At the isotropic Eliashberg theory in r2SCAN level, the scandium magnesium silicide Sc₂MgSi₂ in P4/mbm shows an isotropic Eliashberg Tc (r2SCAN, SOC-corrected where applicable) of 0.0 K.

According to isotropic Eliashberg theory in r2SCAN, diniobium carbide in P3̄m1 has an isotropic Eliashberg Tc (r2SCAN, SOC-corrected where applicable) of 0.0 K.

According to isotropic Eliashberg theory in r2SCAN, Dy₄AsS₃ in Pm3̄m has an isotropic Eliashberg Tc (r2SCAN, SOC-corrected where applicable) of 1.0 K.

According to isotropic Eliashberg theory in r2SCAN, C49 titanium disilicide has an isotropic Eliashberg Tc (r2SCAN, SOC-corrected where applicable) of 0.0 K.

At the isotropic Eliashberg theory in r2SCAN level, MAX-phase Ti₂GeC shows an isotropic Eliashberg Tc (r2SCAN, SOC-corrected where applicable) of 0.2 K.

According to isotropic Eliashberg theory in r2SCAN, Cu5S4 in I-42m has an isotropic Eliashberg Tc (r2SCAN, SOC-corrected where applicable) of 0.0 K.

According to isotropic Eliashberg theory in r2SCAN, TiGeSi in Cmcm (spin-orbit: if heavy) has an isotropic Eliashberg Tc (r2SCAN, SOC-corrected where applicable) of 0.0 K.

At the isotropic Eliashberg theory in r2SCAN level, Nd₅AsS₅ in C2/m shows an isotropic Eliashberg Tc (r2SCAN, SOC-corrected where applicable) of 0.0 K.

At the Eliashberg theory (on r2SCAN's linear response, with PBEsol's spin-orbit correction) level, ZrNbHgC in P63mc (spin-orbit: if heavy) shows an isotropic Eliashberg Tc (r2SCAN, SOC-corrected where applicable) of 0.7 K, an anisotropic Eliashberg Tc (r2SCAN, with any spin-orbit correction) of 0.7 K, an electron-phonon mass enhancement parameter λ of 0.45, a logarithmic average phonon frequency ω_log of 18.2 meV, a r2SCAN electronic specific heat coefficient γ, including any spin-orbit correction of 6.80 mJ/(mol K²) and an intrinsic London penetration depth from r²SCAN, with any correction for spin-orbit coupling of 61 nm.

At the isotropic Eliashberg theory in r2SCAN level, the lithium ruthenium silicide LiRu₂Si in Fm3̄m shows an isotropic Eliashberg Tc (r2SCAN, SOC-corrected where applicable) of 5.9 K.

At the isotropic Eliashberg theory in r2SCAN level, the barium gallium germanide Ba₃Ga₂Ge₂ in Immm shows an isotropic Eliashberg Tc (r2SCAN, SOC-corrected where applicable) of 0.1 K.

According to isotropic Eliashberg theory in r2SCAN, the Ca-Rh-Al compound CaRhAl in Pnma (spin-orbit: if heavy) has an isotropic Eliashberg Tc (r2SCAN, SOC-corrected where applicable) of 0.1 K.

According to isotropic Eliashberg theory in r2SCAN, the Dy-Ni-Cd compound Dy₂Ni₂Cd₃ in Cmmm has an isotropic Eliashberg Tc (r2SCAN, SOC-corrected where applicable) of 0.2 K.

At the isotropic Eliashberg theory in r2SCAN level, the La-Mg-Ag compound LaMgAg in P6̄2m (spin-orbit: if heavy) shows an isotropic Eliashberg Tc (r2SCAN, SOC-corrected where applicable) of 2.1 K.

According to isotropic Eliashberg theory in r2SCAN, Ti2NbC in C2/m has an isotropic Eliashberg Tc (r2SCAN, SOC-corrected where applicable) of 3.7 K.

At the isotropic Eliashberg theory in r2SCAN level, the La-Ni-Zn compound La₁₂Ni₆Zn in Im3̄ shows an isotropic Eliashberg Tc (r2SCAN, SOC-corrected where applicable) of 4.6 K.

According to isotropic Eliashberg theory in r2SCAN, the titanium zinc nitride Ti₂ZnN in P6₃/mmc (spin-orbit: if heavy) has an isotropic Eliashberg Tc (r2SCAN, SOC-corrected where applicable) of 0.7 K.

According to isotropic Eliashberg theory in r2SCAN, the scandium aluminum oxide Sc₅Al₂O₂ in Imma has an isotropic Eliashberg Tc (r2SCAN, SOC-corrected where applicable) of 0.0 K.

According to isotropic Eliashberg theory in r2SCAN, the Ca-La-Rh compound Ca₂LaRh in Pnma (spin-orbit: if heavy) has an isotropic Eliashberg Tc (r2SCAN, SOC-corrected where applicable) of 0.0 K.

According to isotropic Eliashberg theory in r2SCAN, the Ni-Ru-Al compound NiRu₃Al₄ in Im3̄m (spin-orbit: if heavy) has an isotropic Eliashberg Tc (r2SCAN, SOC-corrected where applicable) of 0.0 K.

According to isotropic Eliashberg theory in r2SCAN, NbNi5Cu2 in I4/mmm has an isotropic Eliashberg Tc (r2SCAN, SOC-corrected where applicable) of 0.0 K.

According to isotropic Eliashberg theory in r2SCAN, the Sc-Pd-Ga compound Sc₃PdGa₃ in C2/m has an isotropic Eliashberg Tc (r2SCAN, SOC-corrected where applicable) of 0.0 K.

According to isotropic Eliashberg theory in r2SCAN, the lanthanum rhodium selenide La₃RhSe₂ in Immm (spin-orbit: if heavy) has an isotropic Eliashberg Tc (r2SCAN, SOC-corrected where applicable) of 0.9 K.

At the isotropic Eliashberg theory in r2SCAN level, the neodymium silver silicide NdAg₂Si₂ in I4/mmm shows an isotropic Eliashberg Tc (r2SCAN, SOC-corrected where applicable) of 0.0 K.